optB88-vdW//r2SCAN+rVV10 run on methylated amorphous SiO2 (a model of SiOCH), with 2.8 Si-CH3 and 1.4 OH per nm², reaction benzaldehyde → C7H6O(CH3)* (in which the surface's Si-C bond parts, with what it took from the surface in brackets), 1.45 nm² cell (remark: r2SCAN+rVV10 missed its lab check on barriers; one patch of a glass that a learned potential made; the slab may have a lower form) finished: apparent barrier (transition state vs. separated reactants) = 2.02 eV